Calculated properties

## Cd₂CuLuSe₄ (No. 62)
r2SCAN+rVV10 results
mean atomic volume: 25.2 Å³ per atom

## LaBi3S6 (P21/c)
r2SCAN+rVV10 results
mean atomic volume: 24.9 Å³ per atom

## K₂Ge₃O₇ (No. 15)
r2SCAN+rVV10 results
mean atomic volume: 12.5 Å³ per atom

## TcLuB₂ (No. 62)
DFT-r2SCAN results
mean atomic volume: 12.1 Å³ per atom